At the r2SCAN+SOC level, NaSi (sodium silicide) (space group C2/c, monoclinic) shows a ratio of electrical conductivity to relaxation time at 900 K without doping of 0.0018 ×10¹⁸ per Ω m s.
At the r2SCAN+SOC level, Ag₂HgSiSe₂S₂ (space group C2, monoclinic) (remark: The undoped crystal's own electrons and holes change the coefficient by 10 μV/K or more up to 10¹⁸ per cm³ at 600 K and up to 10¹⁹ at 900 K, and the second set's often at heavier doping and lower temperature too. Those values, of which some even have their sign reversed, hang on the gap, and on giving electrons and holes the same relaxation time. r2SCAN usually makes a gap too narrow. HSE06 gives these bands a gap of 1.25 eV) shows a largest principal value of the undoped σ/τ tensor at 600 K of 0.014 ×10¹⁸ per Ω m s, a largest principal value of the undoped σ/τ tensor at 900 K of 0.19 ×10¹⁸ per Ω m s, a second-highest principal conductivity over scattering time at 600 K without doping of 0.013 ×10¹⁸ per Ω m s, a second-highest principal conductivity over scattering time at 900 K without doping of 0.19 ×10¹⁸ per Ω m s, an undoped electrical conductivity over relaxation time along the third principal axis at 600 K of 0.0080 ×10¹⁸ per Ω m s and an undoped electrical conductivity over relaxation time along the third principal axis at 900 K of 0.11 ×10¹⁸ per Ω m s.
According to r2SCAN+SOC, SmMgGa (space group P6̄2m, hexagonal) (remark: The undoped crystal's own electrons and holes change the coefficient by 10 μV/K or more up to 10²⁰ per cm³ at 300 K, up to 10²¹ at 600 K and up to 10²¹ at 900 K, and the second set's often at heavier doping and lower temperature too. Those values, of which some even have their sign reversed, hang on the overlap, and on giving electrons and holes the same relaxation time. r2SCAN can close a real gap. In the DFT code and without spin-orbit coupling, HSE06 gives these bands no gap) has a ratio of electrical conductivity to relaxation time at 300 K without doping of 31 ×10¹⁸ per Ω m s, a ratio of electrical conductivity to relaxation time at 600 K without doping of 33 ×10¹⁸ per Ω m s and a ratio of electrical conductivity to relaxation time at 900 K without doping of 38 ×10¹⁸ per Ω m s.
According to r2SCAN+SOC, TcP₃ (space group Pnma, orthorhombic) (remark: The undoped crystal's own electrons and holes change the coefficient by 10 μV/K or more up to 10¹⁹ per cm³ at 600 K and up to 10²⁰ at 900 K, and the second set's often at heavier doping and lower temperature too. Those values, of which some even have their sign reversed, hang on the gap, and on giving electrons and holes the same relaxation time. r2SCAN usually makes a gap too narrow. HSE06 gives these bands a gap of 0.90 eV) has an a-axis electrical conductivity per relaxation time σ/τ of the undoped material at 300 K of 0.00036 ×10¹⁸ per Ω m s, an a-axis electrical conductivity per relaxation time σ/τ of the undoped material at 600 K of 0.094 ×10¹⁸ per Ω m s, an a-axis electrical conductivity per relaxation time σ/τ of the undoped material at 900 K of 0.68 ×10¹⁸ per Ω m s, a b-axis electrical conductivity per relaxation time σ/τ of the undoped material at 300 K of 0.00020 ×10¹⁸ per Ω m s, a b-axis electrical conductivity per relaxation time σ/τ of the undoped material at 600 K of 0.092 ×10¹⁸ per Ω m s and a b-axis electrical conductivity per relaxation time σ/τ of the undoped material at 900 K of 1.0 ×10¹⁸ per Ω m s.
At the r2SCAN+SOC level, Hg₂CdSeS₂ (space group Cmc2₁, orthorhombic) (remark: The undoped crystal's own electrons and holes change the coefficient by 10 μV/K or more up to 10¹⁹ per cm³ at 600 K and up to 10²⁰ at 900 K, and the second set's often at heavier doping and lower temperature too. Those values, of which some even have their sign reversed, hang on the gap, and on giving electrons and holes the same relaxation time. r2SCAN usually makes a gap too narrow. HSE06 gives these bands a gap of 0.79 eV) shows a ratio of electrical conductivity to relaxation time at 300 K without doping of 0.0074 ×10¹⁸ per Ω m s, a ratio of electrical conductivity to relaxation time at 600 K without doping of 0.27 ×10¹⁸ per Ω m s and a ratio of electrical conductivity to relaxation time at 900 K without doping of 1.0 ×10¹⁸ per Ω m s.
According to r2SCAN+SOC, AgAl₅Se₈ (space group P4̄2m, tetragonal) has a ratio of electrical conductivity to relaxation time at 900 K without doping of 0.00012 ×10¹⁸ per Ω m s.
At the r2SCAN+SOC level, Ga2AlTe3 (space group C2/m) shows a ratio of electrical conductivity to relaxation time at 900 K without doping of 0.00077 ×10¹⁸ per Ω m s.
According to r2SCAN+SOC, YCu4In (space group F-43m) (remark: The undoped crystal's own electrons and holes change the coefficient by 10 μV/K or more up to 10²⁰ per cm³ at 300 K, up to 10²¹ at 600 K and up to 10²¹ at 900 K, and the second set's often at heavier doping and lower temperature too. Those values hang on the overlap, and on giving electrons and holes the same relaxation time. r2SCAN can close a real gap. HSE06 gives these bands no gap) has a ratio of electrical conductivity to relaxation time at 300 K without doping of 17 ×10¹⁸ per Ω m s, a ratio of electrical conductivity to relaxation time at 600 K without doping of 23 ×10¹⁸ per Ω m s and a ratio of electrical conductivity to relaxation time at 900 K without doping of 32 ×10¹⁸ per Ω m s.